When a (11-20) slab of Al2CS [R3m] (3.4 Å film) is calculated with LDA (remark: doubtful: it includes the strain energy of another functional's geometry), the γ_surf is 0.86 J/m^2.
When a slab cut parallel to the (100) plane of RuCoGeSi (about 14 Å thick (on the ordered crystal's own axes), with Pd for the outermost Ge) is calculated with PBE, the net magnetic moment μ is 0.28 μB/atom.
When As(Se) in CdHgSSe [R3m] (1 in 7) is calculated with PBEsol (remark: doubtful), the net μ_spin per cell is 0.499 Bohr magnetons and the highest spin magnetic moment among all atomic sites is 0.092 Bohr magnetons.
When neutral Ba(Zr) in Ba2ZrTiO6 [P4mm] (40-atom cell) is calculated with LDA, the average nearest-neighbor outward relaxation at the defect site is 0.200 angstrom and the maximum host-atom displacement is 0.387 angstrom.
When Al substituting for In (next to 8 In, 2 Sr and 2 Zr) in SrZrIn6 [P4/mmm] (16.7% Al) is calculated with r2SCAN, the a-axis length is 4.575 angstrom, the unit-cell parameter c is 9.184 angstrom, the mean distance between the dopant and its 12 nearest neighbours is 3.203 angstrom and the volume change per atom is -3.642 %.
We ran revPBE on GaSc2InN4 [P1] (remark: doubtful: it includes the strain energy of another functional's geometry) and found that its E_f is -0.74 eV/atom.
We ran PBEsol on a slab cut parallel to the (001) plane of In (about 13 Å thick, with Ti for the outermost In) and found that its spin polarisation in the vicinity of the Fermi level is 22.79 % and its highest spin magnetic moment among all atomic sites is 1.075 Bohr magnetons.
We ran PBEsol on a slab cut parallel to the (11-20) plane of MgZnO2 (about 8 Å thick ({110} on the underlying cubic axes), with Sn for the outermost Mg) and found that its VBM depth below vacuum is 5.34 eV.
When the (10-10) surface of Sc2Al [P63/mmc] (4.2 Å film) is calculated with PBEsol, the WF is 3.47 eV.
When a nanosheet of γ-GaSe (3 layers) is calculated with LDA (remark: doubtful), the VBM depth below vacuum is 5.53 eV. As measured, GaSe (phase not stated) has an ionisation energy of 5.4 eV.
When a nanosheet of WTiMoS6 [Cm] (1 layer) is calculated with PBE+D3(BJ), the cleaving energy is 0.56 J/m^2.
We ran rVV10 on Ge2SSe [P21/m] and found that its E_f is -0.34 eV/atom.